Relaxed structures from a DFT study of these cases:
- MoCl5 adsorbed on a full inhibitor layer of (dimethylamino)dimethyl(octyl)silane (bound by SiMe2(nOct)(NMe2) + H* → SiC10H23* + C2H7N; 2.8 per nm²) on amorphous SiO2 with 4.1 OH per nm²
- the reaction O-[C10H23Si]* + MoCl5 → O-MoCl4* + [C10H23Si]Cl at a full inhibitor layer of (dimethylamino)dimethyl(octyl)silane (bound by SiMe2(nOct)(NMe2) + H* → SiC10H23* + C2H7N; 2.8 per nm²) on amorphous SiO2 with 4.1 OH per nm²
- the reaction O-H* + MoCl5 → O-MoCl4* + HCl at a full inhibitor layer of (dimethylamino)dimethyl(octyl)silane (bound by SiMe2(nOct)(NMe2) + H* → SiC10H23* + C2H7N; 2.8 per nm²) on amorphous SiO2 with 4.1 OH per nm²
- MoCl5 adsorbed on a full inhibitor layer of (dimethylamino)dimethyl(octyl)silane (bound by SiMe2(nOct)(NMe2) + H* → SiC10H23* + C2H7N; 2.8 per nm²), less one molecule per cell, on amorphous SiO2 with 4.1 OH per nm²
- the reaction O-H* + MoCl5 → O-MoCl4* + HCl at a full inhibitor layer of (dimethylamino)dimethyl(octyl)silane (bound by SiMe2(nOct)(NMe2) + H* → SiC10H23* + C2H7N; 2.8 per nm²), less one molecule per cell, on amorphous SiO2 with 4.1 OH per nm²
- the reaction O-[C10H23Si]* + MoCl5 → O-MoCl4* + [C10H23Si]Cl at a full inhibitor layer of (dimethylamino)dimethyl(octyl)silane (bound by SiMe2(nOct)(NMe2) + H* → SiC10H23* + C2H7N; 2.8 per nm²), less one molecule per cell, on amorphous SiO2 with 4.1 OH per nm²

They can include metastable forms and reference structures, such as a clean host or a free molecule. Learned potentials proposed many of the starting structures, and made any amorphous part.

A slab (C30Cl5H78MoO60Si32, net moment 1 μB), relaxed in r2SCAN+rVV10 with the first 34 atoms held:
206
Lattice="12.0481 0 0 -0.1842 12.0409 0 0 0 32.5" pbc="T T F"
H 6.495 8.504 6
H 1.397 2.37 6.221
H 5.891 4.253 6.189
H 11.44 11.547 6.236
O 0.269 11.591 6.618
O 0.771 2.226 6.933
O 8.161 3.645 7.092
H 10.633 4.226 7.212
Si 6.606 3.958 7.436
Si 6.571 8.685 7.449
Si 0.771 0.764 7.654
O 7.192 10.182 7.744
H 2.94 4.14 7.884
Si 9.444 3.98 8.027
O 5.941 2.668 8.148
O 7.549 7.546 8.092
O 5.076 8.57 8.086
O 2.237 0.405 8.21
O 6.488 5.182 8.481
O 9.145 0.083 8.704
O 11.695 0.874 8.784
O 9.067 5.368 8.81
O 3.884 10.753 8.875
O 9.703 2.679 8.951
Si 7.654 6.183 8.968
Si 7.948 10.878 9.001
Si 3.326 0.06 9.347
Si 10.2 1.178 9.301
Si 4.285 9.267 9.312
O 8.806 9.659 9.647
O 2.968 8.441 9.835
O 6.863 11.426 10.101
O 5.329 9.28 10.562
O 2.308 11.819 10.685
Si 3.002 4.293 9.331
O 3.009 5.889 9.457
O 4.475 1.161 9.663
Si 5.362 2.517 9.667
O 4.369 3.739 9.99
O 1.785 3.601 10.156
O 7.307 6.44 10.526
Si 2.855 7.019 10.57
O 6.529 2.642 10.806
O 10.328 1.089 10.909
Si 9.215 9.468 11.204
O 1.414 6.793 11.28
O 10.71 9.986 11.442
O 11.726 3.244 11.593
O 4.145 7.02 11.57
Si 1.294 3.312 11.678
O 9.012 7.957 11.709
Si 7.109 11.457 11.713
O 9.04 3.15 11.834
Si 4.967 8.395 11.905
Si 10.452 2.325 11.963
Si 7.59 2.433 12.015
Si 7.666 7.086 11.957
Si 2.005 0.297 12.13
O 7.902 0.854 12.07
O 8.211 10.362 12.089
O 1.976 1.928 12.218
O 0.321 11.821 12.333
O 6.41 7.99 12.504
O 1.695 4.577 12.643
Si 1.17 6.122 12.742
O 3.953 9.241 12.836
Si 11.438 10.583 12.752
O 5.885 11.22 12.75
O 7.967 6.003 13.104
O 11.706 6.167 13.322
O 0.292 9.345 13.274
O 2.747 11.626 13.258
O 10.73 1.776 13.452
O 7.07 2.765 13.528
O 1.964 7.161 13.728
O 10.369 11.194 13.816
Si 3.35 10.275 13.925
Si 1.163 8.468 14.324
Si 5.955 11.198 14.402
Si 10.265 0.62 14.488
H 4.479 5.862 14.575
Si 8.321 6.26 14.679
O 8.712 0.957 14.796
Si 7.337 1.792 14.812
O 9.722 7.073 14.781
O 6.193 0.674 14.936
H 5.647 4.596 14.947
Si 11.248 6.574 14.857
H 7.176 9.365 14.924
O 2.279 9.493 14.867
O 4.533 10.661 14.929
O 7.169 10.33 15.003
H 2.06 3.837 15.288
O 7.156 7.187 15.334
C 5.001 5.354 15.393
O 0.11 7.844 15.375
H 0.748 2.675 15.525
O 8.597 4.888 15.453
H 7.951 4.222 15.738
O 11.492 5.354 15.847
O 11.052 0.696 15.882
H 10.488 9.592 15.894
C 1.423 3.364 16.041
H 4.248 4.832 15.986
H 4.22 8.379 16.006
O 7.205 2.775 16.111
H 1.317 11.281 16.196
Si 5.954 6.632 16.363
H 2.067 2.77 16.693
C 4.847 8.04 16.829
C 10.245 10.072 16.839
H 9.164 10.244 16.852
H 7.185 2.371 16.982
Si 0.425 4.634 16.967
H 2.173 6.371 17.033
Si 11.149 11.669 17.137
H 5.408 8.902 17.197
C 0.959 11.566 17.192
H 1.463 0.569 17.317
H 3.606 10.702 17.368
H 8.73 6.96 17.459
H 4.179 7.712 17.632
H 10.479 9.363 17.638
H 10.68 3.141 17.745
H 7.202 5.024 17.812
C 1.453 5.988 17.77
C 6.83 6.048 17.92
H 0.76 6.82 17.949
H 3.94 4.973 18.042
H 1.484 9.642 18.04
C 11.333 3.876 18.222
C 8.003 6.967 18.279
C 1.646 10.707 18.253
C 3.144 10.998 18.316
H 3.467 0.044 18.39
H 7.663 8.008 18.358
H 2.891 3.668 18.538
H 9.588 0.617 18.587
H 5.82 10.575 18.58
C 10.639 0.34 18.714
H 5.665 3.579 18.746
H 10.703 4.652 18.664
H 6.106 6.027 18.744
H 10.633 7.241 18.824
C 3.307 4.626 18.866
H 11.877 3.383 19.032
H 11.183 1.217 19.062
C 2.186 5.635 19.072
H 8.018 3.046 19.245
H 1.202 10.892 19.24
H 3.801 9.245 19.384
H 8.953 5.505 19.536
H 2.613 6.547 19.512
C 3.873 10.336 19.475
H 10.494 11.622 19.502
C 8.733 6.581 19.56
C 5.34 10.745 19.553
H 4.887 2.372 19.749
C 10.027 7.365 19.732
H 8.072 10.198 19.737
H 5.397 11.829 19.728
C 5.308 3.385 19.766
H 1.475 5.251 19.813
H 9.795 8.436 19.79
H 7.39 1.6 20.025
Cl 1.819 1.6 20.082
C 4.201 4.394 20.075
C 7.697 2.636 20.214
H 0.631 7.829 20.166
H 4.651 5.349 20.376
H 8.079 6.734 20.428
H 3.375 10.596 20.419
H 6.067 8.937 20.467
C 6.128 10.021 20.637
C 6.501 3.441 20.711
C 7.593 10.437 20.695
H 9.727 2.098 20.778
H 6.811 4.486 20.837
H 11.166 5.915 20.836
H 7.658 11.526 20.799
H 3.605 4.058 20.933
C 10.864 6.966 20.938
C 0.055 7.838 21.1
C 8.879 2.659 21.175
H 11.792 8.88 21.247
H 9.211 3.685 21.357
H 2.79 8.292 21.49
H 5.657 10.201 21.612
H 6.21 3.088 21.709
H 10.255 7.023 21.85
H 8.294 8.686 21.767
C 8.354 9.774 21.835
H 9.413 10.047 21.829
H 8.609 2.224 22.142
H 1.282 6.379 22.088
Cl 0 11.814 22.142
Cl 0.494 3.537 22.218
C 0.96 7.414 22.25
Mo 1.515 1.551 22.369
C 2.185 8.306 22.399
H 1.894 9.344 22.58
Cl 3.712 1.343 22.675
H 7.941 10.067 22.803
H 0.383 7.412 23.183
H 2.819 7.988 23.229
Cl 1.144 1.555 24.642

A slab (C30H78O60Si32), relaxed in r2SCAN+rVV10 with the first 34 atoms held:
200
Lattice="12.0481 0 0 -0.1842 12.0409 0 0 0 32.5" pbc="T T F"
H 6.495 8.504 6
H 1.397 2.37 6.221
H 5.891 4.253 6.189
H 11.44 11.547 6.236
O 0.269 11.591 6.618
O 0.771 2.226 6.933
O 8.161 3.645 7.092
H 10.633 4.226 7.212
Si 6.606 3.958 7.436
Si 6.571 8.685 7.449
Si 0.771 0.764 7.654
O 7.192 10.182 7.744
H 2.94 4.14 7.884
Si 9.444 3.98 8.027
O 5.941 2.668 8.148
O 7.549 7.546 8.092
O 5.076 8.57 8.086
O 2.237 0.405 8.21
O 6.488 5.182 8.481
O 9.145 0.083 8.704
O 11.695 0.874 8.784
O 9.067 5.368 8.81
O 3.884 10.753 8.875
O 9.703 2.679 8.951
Si 7.654 6.183 8.968
Si 7.948 10.878 9.001
Si 3.326 0.06 9.347
Si 10.2 1.178 9.301
Si 4.285 9.267 9.312
O 8.806 9.659 9.647
O 2.968 8.441 9.835
O 6.863 11.426 10.101
O 5.329 9.28 10.562
O 2.308 11.819 10.685
Si 3.003 4.291 9.33
O 3.01 5.888 9.457
O 4.475 1.161 9.663
Si 5.363 2.516 9.668
O 4.37 3.738 9.991
O 1.785 3.596 10.15
O 7.304 6.441 10.524
Si 2.854 7.018 10.568
O 6.529 2.639 10.809
O 10.326 1.088 10.909
Si 9.214 9.468 11.205
O 1.411 6.795 11.272
O 10.707 9.987 11.447
O 11.725 3.242 11.589
O 4.142 7.021 11.571
Si 1.293 3.309 11.671
O 9.01 7.956 11.708
Si 7.107 11.455 11.714
O 9.039 3.147 11.836
Si 4.964 8.396 11.906
Si 10.451 2.324 11.963
Si 7.589 2.429 12.02
Si 7.662 7.088 11.955
Si 2.003 0.296 12.13
O 7.901 0.851 12.075
O 8.209 10.36 12.09
O 1.974 1.927 12.215
O 0.319 11.82 12.333
O 6.408 7.992 12.503
O 1.695 4.578 12.631
Si 1.167 6.122 12.732
O 3.948 9.24 12.837
Si 11.436 10.584 12.757
O 5.883 11.215 12.751
O 7.96 6.001 13.099
O 11.701 6.163 13.309
O 0.287 9.343 13.277
O 2.741 11.624 13.262
O 10.733 1.777 13.452
O 7.073 2.76 13.534
O 1.961 7.158 13.72
O 10.373 11.197 13.826
Si 3.345 10.273 13.928
Si 1.16 8.462 14.322
Si 5.955 11.19 14.403
Si 10.275 0.625 14.497
H 4.469 5.865 14.566
Si 8.312 6.26 14.674
O 8.723 0.962 14.811
Si 7.341 1.787 14.819
Si 11.24 6.564 14.844
O 9.716 7.068 14.773
O 6.203 0.665 14.938
H 5.647 4.603 14.923
H 7.174 9.353 14.927
O 2.274 9.488 14.869
O 4.531 10.658 14.93
O 7.167 10.318 15.003
H 2.062 3.897 15.175
O 7.15 7.191 15.329
H 0.801 2.683 15.415
O 8.58 4.887 15.447
C 4.999 5.355 15.379
O 0.109 7.827 15.368
H 7.933 4.224 15.737
O 11.474 5.339 15.83
O 11.074 0.713 15.884
C 1.46 3.387 15.931
H 10.608 9.603 15.909
H 4.251 4.823 15.969
H 4.197 8.361 16.004
O 7.196 2.77 16.117
H 1.413 11.414 16.236
Si 5.947 6.63 16.355
H 2.144 2.809 16.554
C 4.831 8.031 16.825
Si 0.448 4.608 16.906
C 10.358 10.083 16.852
H 9.272 10.23 16.865
H 7.179 2.367 16.989
H 2.218 6.315 16.997
Si 11.212 11.707 17.147
H 5.381 8.899 17.193
C 1.025 11.683 17.224
H 1.49 0.696 17.362
H 8.729 6.929 17.435
H 3.662 10.878 17.388
H 4.168 7.692 17.629
H 10.759 3.055 17.696
C 1.478 5.949 17.722
H 10.606 9.383 17.655
H 7.179 5.008 17.8
C 6.822 6.037 17.909
H 0.802 6.796 17.896
H 3.799 4.672 17.957
H 1.555 9.772 18.096
C 11.404 3.798 18.17
C 8.011 6.939 18.262
C 1.716 10.839 18.296
H 7.685 7.983 18.354
C 3.213 11.127 18.356
H 3.539 0.168 18.485
H 5.896 10.585 18.541
H 9.642 0.644 18.601
H 10.766 4.549 18.644
C 10.686 0.342 18.734
H 2.709 3.505 18.663
H 5.661 3.543 18.666
H 6.1 6.026 18.734
H 10.656 7.175 18.789
C 3.212 4.46 18.857
H 11.976 3.304 18.959
C 2.186 5.573 19.031
H 11.238 1.195 19.125
H 8.04 3.031 19.196
H 3.851 9.313 19.325
H 1.272 11.035 19.282
H 2.698 6.457 19.436
H 8.968 5.456 19.491
C 8.752 6.532 19.531
C 3.956 10.396 19.465
C 5.434 10.76 19.522
H 10.512 11.596 19.495
H 4.907 2.292 19.634
C 5.304 3.314 19.679
C 10.052 7.309 19.697
H 9.826 8.381 19.749
H 8.167 10.157 19.709
H 5.528 11.838 19.707
H 1.448 5.286 19.788
H 7.414 1.559 19.931
C 4.183 4.294 20.016
C 7.702 2.595 20.148
H 0.659 7.749 20.122
H 4.624 5.271 20.251
H 8.109 6.679 20.408
H 6.137 8.923 20.402
H 3.491 10.623 20.433
C 6.485 3.371 20.638
C 6.212 10.003 20.591
C 7.681 10.402 20.662
H 9.715 2.059 20.777
H 6.775 4.419 20.786
H 11.173 5.856 20.819
H 7.755 11.491 20.765
H 3.656 3.976 20.923
C 10.885 6.912 20.906
C 8.852 2.616 21.144
C 0.088 7.768 21.06
H 11.841 8.815 21.207
H 9.173 3.642 21.343
H 2.842 8.134 21.405
H 6.184 2.995 21.623
H 5.742 10.173 21.568
H 8.358 8.646 21.743
H 10.277 6.987 21.817
C 8.422 9.734 21.812
H 9.481 10.004 21.824
H 8.547 2.175 22.096
H 1.274 6.283 22.06
C 0.993 7.332 22.205
C 2.248 8.186 22.321
H 1.993 9.236 22.484
H 7.992 10.028 22.773
H 0.428 7.369 23.144
H 2.883 7.864 23.148

A slab (C30H78O60Si32), relaxed in r2SCAN+rVV10 with the first 34 atoms held:
200
Lattice="12.0481 0 0 -0.1842 12.0409 0 0 0 32.5" pbc="T T F"
H 6.495 8.504 6
H 1.397 2.37 6.221
H 5.891 4.253 6.189
H 11.44 11.547 6.236
O 0.269 11.591 6.618
O 0.771 2.226 6.933
O 8.161 3.645 7.092
H 10.633 4.226 7.212
Si 6.606 3.958 7.436
Si 6.571 8.685 7.449
Si 0.771 0.764 7.654
O 7.192 10.182 7.744
H 2.94 4.14 7.884
Si 9.444 3.98 8.027
O 5.941 2.668 8.148
O 7.549 7.546 8.092
O 5.076 8.57 8.086
O 2.237 0.405 8.21
O 6.488 5.182 8.481
O 9.145 0.083 8.704
O 11.695 0.874 8.784
O 9.067 5.368 8.81
O 3.884 10.753 8.875
O 9.703 2.679 8.951
Si 7.654 6.183 8.968
Si 7.948 10.878 9.001
Si 3.326 0.06 9.347
Si 10.2 1.178 9.301
Si 4.285 9.267 9.312
O 8.806 9.659 9.647
O 2.968 8.441 9.835
O 6.863 11.426 10.101
O 5.329 9.28 10.562
O 2.308 11.819 10.685
Si 3.009 4.294 9.331
O 3.028 5.891 9.452
O 4.475 1.16 9.662
Si 5.365 2.514 9.667
O 4.373 3.736 9.992
O 1.79 3.613 10.159
O 7.299 6.447 10.521
Si 2.862 7.017 10.565
O 6.533 2.633 10.803
O 10.325 1.088 10.908
Si 9.2 9.465 11.21
O 1.416 6.788 11.261
O 10.689 9.992 11.457
O 11.722 3.244 11.574
O 4.145 7.022 11.574
Si 1.288 3.316 11.675
O 9.006 7.953 11.717
Si 7.102 11.463 11.712
O 9.04 3.15 11.833
Si 4.97 8.395 11.909
Si 10.452 2.327 11.959
Si 7.592 2.43 12.016
Si 7.662 7.074 11.958
Si 1.99 0.3 12.124
O 7.911 0.851 12.074
O 8.183 10.348 12.094
O 1.971 1.932 12.215
O 0.299 11.837 12.313
O 6.411 7.983 12.514
O 1.67 4.581 12.648
Si 1.149 6.129 12.722
O 5.862 11.249 12.737
O 3.961 9.243 12.846
Si 11.424 10.602 12.756
O 7.963 5.961 13.075
O 11.671 6.202 13.265
O 0.293 9.373 13.275
O 2.712 11.614 13.258
O 10.744 1.787 13.449
O 7.066 2.767 13.523
O 1.936 7.161 13.72
O 10.363 11.214 13.829
Si 3.332 10.272 13.928
Si 1.142 8.471 14.32
Si 5.928 11.237 14.387
Si 10.274 0.646 14.499
Si 8.31 6.131 14.662
O 8.724 1.004 14.804
Si 7.339 1.813 14.822
Si 11.226 6.564 14.814
O 9.679 7.003 14.787
H 7.225 9.437 14.789
O 6.178 0.707 14.933
O 2.276 9.474 14.874
O 4.511 10.698 14.922
O 7.156 10.379 14.982
H 4.16 5.695 15.051
H 2.063 3.788 15.34
H 5.378 4.452 15.329
O 8.642 4.721 15.347
O 0.064 7.846 15.347
O 7.109 6.956 15.358
H 0.834 2.551 15.636
H 7.984 4.167 15.796
C 4.826 5.265 15.806
O 11.536 5.323 15.754
O 11.072 0.725 15.886
H 4.469 8.427 15.907
H 10.541 9.634 15.949
C 1.445 3.321 16.111
O 7.209 2.725 16.177
H 1.383 11.309 16.21
Si 5.956 6.577 16.5
H 4.196 4.831 16.589
H 6.459 2.525 16.742
H 2.119 2.826 16.816
C 5.009 8.137 16.808
Si 0.371 4.595 16.939
C 10.309 10.123 16.893
H 9.228 10.292 16.92
H 2.188 6.245 17.126
H 5.663 8.968 17.079
C 1.023 11.644 17.189
Si 11.21 11.728 17.157
H 1.515 0.655 17.259
H 3.659 10.834 17.364
H 8.761 6.925 17.543
H 10.552 3.133 17.61
H 4.266 8.02 17.598
H 10.556 9.422 17.695
C 1.438 5.855 17.827
H 7.251 4.992 17.91
C 6.87 6.013 18.035
C 11.169 3.882 18.11
H 0.828 6.719 18.119
H 1.556 9.777 18.155
C 1.722 10.853 18.296
C 3.221 11.145 18.318
H 3.541 0.193 18.372
H 10.509 4.686 18.449
C 8.037 6.95 18.367
H 7.687 7.99 18.414
H 5.91 10.676 18.503
H 9.74 0.775 18.659
C 10.767 0.413 18.755
H 2.658 4.339 18.789
H 6.165 5.971 18.875
H 10.667 7.302 18.924
H 11.62 3.426 18.993
H 3.874 6.512 18.98
H 11.383 1.235 19.116
C 2.132 5.264 19.061
H 1.292 11.104 19.274
H 3.912 9.411 19.405
C 3.989 10.504 19.465
C 5.458 10.913 19.475
H 10.582 11.674 19.523
H 5.52 12.004 19.575
H 9.022 5.557 19.684
C 3.127 6.209 19.721
C 8.771 6.624 19.661
H 8.207 10.463 19.663
H 1.377 4.971 19.801
C 10.035 7.459 19.808
H 9.761 8.522 19.792
H 2.61 7.129 20.022
H 0.559 8.175 20.313
H 3.531 10.791 20.42
H 8.107 6.795 20.519
H 6.25 9.175 20.472
H 4.381 4.704 20.611
C 6.275 10.266 20.584
C 7.723 10.739 20.608
H 7.743 11.835 20.645
H 5.556 6.904 20.819
C 3.843 5.61 20.923
H 11.241 6.149 21.018
C 10.852 7.175 21.059
C -0.046 8.158 21.229
H 11.591 9.171 21.332
C 4.821 6.582 21.569
H 5.807 10.479 21.554
H 3.106 5.283 21.667
H 2.528 9.059 21.746
H 8.541 9.086 21.75
C 8.516 10.178 21.78
H 9.548 10.535 21.777
H 10.204 7.22 21.944
H 4.285 7.49 21.868
H 1.337 6.888 22.273
C 0.853 7.86 22.422
H 6.106 5.11 22.472
H 7.237 7.339 22.627
C 1.908 8.936 22.638
H 8.064 10.47 22.731
C 5.558 6.012 22.772
H 1.441 9.903 22.845
H 0.236 7.759 23.322
C 6.53 7.007 23.395
H 4.831 5.69 23.528
H 2.568 8.698 23.474
H 5.979 7.903 23.703
H 7.867 5.552 24.284
C 7.295 6.434 24.58
H 7.995 7.161 24.996
H 6.614 6.132 25.378
